Calculated properties

SiO2 with an amorphous structure, reaction Si-O + CH3OH → Si-OCH3 + H-O of one molecule with one Si-O bond, one representative site, d(Si–O) = 1.61 Å, ∠Si–O–Si = 158°, attacked Si bound to 4 O, leaving O to 2 Si; r²SCAN on r²SCAN+rVV10 geometries (remark: barely checked against measurements; a learned potential made the glass; probably about 0.2 eV too low, to judge by coupled cluster on molecules); transition-state energy relative to the gas-phase molecule and pristine glass: 1.64 eV; barrier height from the molecule's lowest-energy configuration adjacent to the bond: 1.63 eV
amorphous Al2O3 surface with an OH density of 7.2 nm⁻², reaction [C6H6N]* + MoOF4 → F* + [C6H6N]MoOF3 at a full inhibitor layer of aniline (bound by aniline + OH* → C6H6N* + H2O; 4.5 per nm²), supercell area of 1.11 nm²; r²SCAN+rVV10 (remark: not checked against measurements; from a constrained structure, not a true saddle; one patch of a glass that a learned potential made; the slab has a lower form; the top may be a constrained point on the way into the layer); apparent activation energy relative to the separated reactants: 0.28 eV
clean Ru(0001), reaction Ru(dmbd)(CO)3 → Ru(dmbd)(CO)2* + CO* (Ru(dmbd)(CO)3 = tricarbonyl(2,3-dimethylbutadiene)ruthenium) at a full inhibitor layer of pyridine (bound by pyridine → pyridine*; 2.5 per nm²), less one molecule per cell,, supercell area of 1.57 nm²; optB88-vdW//r²SCAN+rVV10 (remark: not checked against measurements; an unconfirmed saddle); apparent activation energy relative to the separated reactants: -3.10 eV; activation energy from the adsorbed state: 0.02 eV
clean W(110), reaction [CH3O3S]* + MoCl5 → Cl* + [CH3O3S]MoCl4* at a full inhibitor layer of methanesulfonic acid (bound by MeSO3H → CH3SO3* + ½ H2; 6.1 per nm²), less one molecule per cell,, supercell area of 1.48 nm²; rev-vdW-DF2//r²SCAN+rVV10 (remark: not checked against measurements; the reference layer relaxed to a lower form); apparent activation energy relative to the separated reactants: 0.34 eV; activation energy from the adsorbed state: 2.21 eV; reaction energy from the separated reactants to the adsorbed products: -0.15 eV
amorphous Si3N4 with 4.3 NH2 and 4.3 NH per nm², reaction RuO4 → RuO4* (in which the surface's Si-N bond parts) at a full inhibitor layer of benzotriazole (bound by benzotriazole + NH2* → C6H4N3* + NH3; 3.4 per nm²), 1.16 nm² cell; r²SCAN+rVV10 (remark: not checked against measurements; a structure isn't fully relaxed; from a constrained structure, not a true saddle; its edge-sharing tetrahedra may be unusually reactive; one patch of a glass that a learned potential made; the slab has a lower form); apparent activation energy relative to the separated reactants: 2.65 eV; activation energy from the adsorbed state: 3.38 eV; transition-state energy difference between the inhibited and uninhibited surfaces (inhibited − uninhibited, each at its best site): 2.25 eV
clean Cu(111), reaction [C4H9S]* + Ru(dmbd)(CO)3 → [C4H9S]Ru(dmbd)(CO)2* + CO (Ru(dmbd)(CO)3 = tricarbonyl(2,3-dimethylbutadiene)ruthenium) at a full inhibitor layer of butanethiol (bound by BuSH → C4H9S* + ½ H2; 6.1 per nm²), supercell area of 1.48 nm²; r²SCAN+rVV10 (remark: not checked against measurements; from a constrained structure, not a true saddle); apparent activation energy relative to the separated reactants: 7.12 eV; activation energy from the adsorbed state: 7.52 eV
amorphous HfO2 surface with an OH density of 6.7 nm⁻², reaction O-H* + HfCp(NMe2)3 → O-Hf(C5H5)(NMe2)2* + HNMe2 (HfCp(NMe2)3 = (cyclopentadienyl)tris(dimethylamido)hafnium) at a full inhibitor layer of butanethiol (bound by BuSH + OH* → C4H9S* + H2O; 3.3 per nm²), less one molecule per cell,, supercell area of 1.19 nm²; optB88-vdW//r²SCAN+rVV10 (remark: not checked against measurements; an unconfirmed saddle; one patch of a glass that a learned potential made); apparent activation energy relative to the separated reactants: -0.91 eV; activation energy from the adsorbed state: 0.17 eV; transition-state energy difference between the inhibited and uninhibited surfaces (inhibited − uninhibited, each at its best site): 0.82 eV
TiN(100) (clean surface), reaction Ru(PhEt)(Et-chd) → Ru(PhEt)* + Et-chd* (Ru(PhEt)(Et-chd) = (1-ethyl-1,4-cyclohexadiene)(ethylbenzene)ruthenium) at a full inhibitor layer of trimethoxy(propyl)silane (bound by Si(nPr)(OMe)3 → SiC5H13O2* + CH3O*; 1.7 per nm²), less one molecule per cell,, supercell area of 1.78 nm²; rev-vdW-DF2//r²SCAN+rVV10 (remark: not checked against measurements; from a constrained structure, not a true saddle; the top may be a constrained point on the way into the layer); apparent activation energy relative to the separated reactants: 0.26 eV; transition-state energy difference between the inhibited and uninhibited surfaces (inhibited − uninhibited, each at its best site): -0.13 eV